Calculated properties

r2SCAN+rVV10 predicts that BaIn2Bi [#123] has an average QTAIM charge of Ba of 1.12 e, an average QTAIM charge of In of -0.15 e and an average QTAIM charge of Bi of -0.82 e.